Simulation summary

[r²SCAN] Cl→Ir substitution (Cl in place of Ir) at the Σ3 (111)[11̄0] symmetric tilt GB in CsCl-structure IrAl, one segregated atom for every 0.62 nm² of boundary (remark: not checked against measurements; the solute relaxes over 1 Å off that site): segregation energy at the most stable site, relative to a substitutional site in bulk IrAl (negative = favorable segregation) = -2.96 eV